First-principles data

With r2SCAN+rVV10, we obtain for one H2 molecule in La2Si2O7 in non-crystalline form (guest stationary in the most stable position of one cell, its centre 2.95 Å from the nearest atom of the empty glass, nearest guest–host pair H–O at 2.68 Å) (remark: a learned potential made the glass) a Bader charge of the molecule of 0.00 e, a bond length in the molecule of 0.754 Å, a largest displacement of an atom of the glass of 0.05 Å and a strain energy of the glass of 0.01 eV.
Calculations on one H2 molecule in Si-rich a-SiN:H with 13 at.% H (Si52N56H16 model) (at one cell's bottleneck, in a ring of 6 Si and 4 N atoms, centred 1.81 Å from the nearest atom of the undisturbed glass, closest contact H to N 1.81 Å, at the transition state) with r2SCAN+rVV10 (remark: the glass is a bond-switching model) yield a Bader charge of the molecule of -0.07 e, a bond length in the molecule of 0.755 Å, a largest displacement of an atom of the glass of 0.32 Å and a strain energy of the glass of 0.32 eV.
With r2SCAN+rVV10, we obtain for one N2 molecule in amorphous Al3O3N (at one cell's bottleneck, in a ring of 6 Al and 6 O atoms, centred 0.77 Å from the nearest atom of the undisturbed glass, closest contact N to Al 1.92 Å, at the transition state) (remark: a learned potential made the glass; bonds of the glass change; for the intact gas, which may also react with the glass; a lower path may be missing) a Bader charge of the molecule of -0.28 e, a bond length in the molecule of 1.127 Å, a largest displacement of an atom of the glass of 1.72 Å and a strain energy of the glass of 3.33 eV.
Calculations on one NO molecule in TiSi2O6 in non-crystalline form (at one cell's bottleneck, in a ring of 3 Ti, 4 Si and 7 O atoms, centred 2.12 Å from the nearest atom of the undisturbed glass, closest contact O to O 2.47 Å, at the transition state) with r2SCAN+rVV10 (remark: a learned potential made the glass; the search can miss sites where the gas takes an electron or reacts; the top is approximate, as no saddle converged) yield a Bader charge of the molecule of -0.02 e, a share of the free molecule's spin that stays on it of 0.96, a bond length in the molecule of 1.164 Å, a largest displacement of an atom of the glass of 0.34 Å and a strain energy of the glass of 0.34 eV.